- rutile germanium dioxide (P4_2/mnm), +2.25% shear strain between [100] and [001]: GW (G0W0 from PBE) computed minimum direct band gap 3.050 eV; vs observed: unstrained GeO2 (rutile, P42/mnm): band gap = 4.6 eV
- rhodochrosite (MnCO3) (R-3c), +1% uniaxial strain along [11-20]: PBEsol largest local spin magnetic moment μ_spin 4.123 μ_B, energy relative to the unstrained structure 0.387 meV/atom, uniaxial stress (tension positive) 1.353 GPa; vs observed: unstrained MnCO3 (calcite, R-3c): ordered moment = 5 μB (for Mn)
- β-sodium borohydride (P4_2/nmc), started as P42/nmc: PBEsol lowest zone-center optical phonon frequency (negative if imaginary) 106.0 cm^-1, mean electronic dielectric constant ε∞ 2.664, n_avg (long-wavelength limit, mean over directions) 1.632, Δn (ne − no) -0.025; vs observed: NaBH4 (Fm-3m): refractive index = 1.542 (at 589 nm, 298 K)
- Hf2ZrGeO8 (P2/m), -1.5% biaxial strain in the (001) plane: r2SCAN hole effective mass mh* harmonically averaged over directions 1.999 m0, energy relative to the unstrained structure 5.545 meV/atom, avg. in-plane stress (+ = tension) -4.833 GPa
- Li2PbNb2O7 (I4/mmm): revTPSS computed Eg 1.51 eV
- AgLiCl2 (R-3m), -1% uniaxial strain along [0001]: PBEsol mean lateral strain ε_lat 0.422 %
- FeCo2Ni (P4/mmm), -0.5% biaxial strain in the (100) plane: PBEsol electronic density of states near the Fermi level (within about 0.2 eV) 0.918 states/eV per atom, average vF 2.998 10⁵ m/s, spin polarisation in the vicinity of the Fermi level -57.09 %, largest local spin magnetic moment μ_spin 2.574 μ_B, energy relative to the unstrained structure 0.461 meV/atom, avg. in-plane stress (+ = tension) -1.193 GPa
- TaBi2SbO10 (P4mm), at 4.5 GPa: TPSS electronic density of states near the Fermi level (within about 0.4 eV) 0.175 states/eV per atom
- defect chalcopyrite zinc gallium telluride: PBE hole effective mass mh* harmonically averaged over directions 0.208 m0
- In2NAs (R3m): PBEsol V/N 21.2 Å3/atom
- FePtMn2 (F-43m): PBEsol E_form 0.10 eV atom⁻¹
- VMoC (P3m1), +1% biaxial strain in the (11-20) plane, other dimensions held: optB88-vdW electronic density of states near the Fermi level (within about 0.2 eV) 0.517 states/eV per atom, average vF 4.360 10⁵ m/s